First-principles data

1. Cd2SiO4 (Fddd): r²SCAN net magnetic moment 0.00 μB per atom
2. TlSn2Br5 (thallium tin bromide) (I4/mcm, tetragonal), ion: Br, by: vacancy, directions: 1: a search for hops corrected in HSE06 (with a learned potential, which alone relaxed some or all structures) migration barrier for Br by vacancies along the easiest path, by HSE06 0.285 eV
3. InGa2AlO6 (indium gallium aluminum oxide) (C2/m, monoclinic): r2SCAN+rVV10 density 5.74 g/cm³, energy above competing phases 46 meV/atom, cohesive energy 5.30 eV/atom
4. Ba2IrO3 (barium iridium oxide) (Immm, orthorhombic): r²SCAN shear modulus 52 GPa, Young's modulus 134 GPa
5. Ni6ZnGa8 intermetallic (R-3, rhombohedral): r²SCAN volume 13.6 Å³ per atom
6. Ti3N2 (titanium nitride) (R-3c, rhombohedral), (01-12) face: PBEsol surface energy 2.41 J/m²
7. In2SnO5 (indium tin oxide) (Pnma, orthorhombic), chlorine in an interstitial position (Cl_i): the study of a defect (r2SCAN, against HSE06's band edges) defect's formation energy in mid-gap, under the growth that favours it 3.66 eV, mid-gap cost of interstitial Cl from its element 2.46 eV
8. Li2NiO3 (C2/m): G0W0 with the Bethe-Salpeter equation (from r2SCAN) energy of the lowest direct exciton by G0W0 and the Bethe-Salpeter equation 1.75 eV, calculated binding energy of the exciton that the optical gap counts 0.87 eV
9. NiAs-type NbS: r2SCAN+rVV10 density 6.70 g/cm³, energy above competing phases 48 meV/atom, cohesive energy 6.04 eV/atom, states at Fermi level 0.67 per eV per atom
10. BaRh2Si9 (barium rhodium silicide) (C2/c, monoclinic): G0W0 with spin-orbit coupling calculated band gap 0.36 eV
11. In2Ti5N3 (indium titanium nitride) (R-3m, rhombohedral): r²SCAN shear modulus 107 GPa, Young's modulus 265 GPa
12. InSi6Te8(0001) surface (R-3, rhombohedral): r2SCAN+rVV10 surface energy 0.16 J/m²
13. MgIrO4 (magnesium iridium oxide) (P2_1/c, monoclinic): r²SCAN bulk modulus 167 GPa
14. Mo3Al4Ge2 (molybdenum aluminum germanide) (C2, monoclinic): r²SCAN formation energy -0.25 eV per atom
15. Sc2TiO5 (Cmc21): HSE06 net magnetic moment 0.00 μB per atom
16. CdSnBi2 intermetallic (I-42d, tetragonal): r²SCAN volume 38.3 Å³ per atom
17. BaMg2Sb2 (barium magnesium antimonide) (P-3m1, trigonal), neutral magnesium vacancy (V_Mg), Mg-rich conditions: r2SCAN+rVV10 formation energy 3.15 eV
18. Ta6Mo5Os intermetallic (Immm, orthorhombic): r2SCAN+rVV10 shear modulus 110 GPa, Young's modulus 289 GPa
19. zinc-blende MgS: r2SCAN+rVV10 density 2.08 g/cm³, energy above competing phases 58 meV/atom, cohesive energy 4.09 eV/atom [observed: MgS (Fm-3m): density 2.66 g/cm³ (calculated from X-ray cell), cohesive energy 4 eV per atom (from formation heats)]
20. Sr3Ge2O7 (I4/mmm): r²SCAN density 5.93 g/cm³, energy above competing phases 76 meV/atom, cohesive energy 5.33 eV/atom
21. KBi5Nb4O18 (potassium bismuth niobium oxide) (Cm, monoclinic), (111) face: r²SCAN surface energy 0.81 J/m²
22. Nb2Sn intermetallic (I4/mmm, tetragonal), (110) face: r²SCAN surface energy 1.66 J/m²
23. HfTi2Ge (hafnium titanium germanide) (Cmcm, orthorhombic), (001) face: PBEsol surface energy 2.29 J/m²
24. cubic CTi2: the RPA on formation and cohesion (on r2SCAN's orbitals) cohesive energy by the RPA 6.12 eV per atom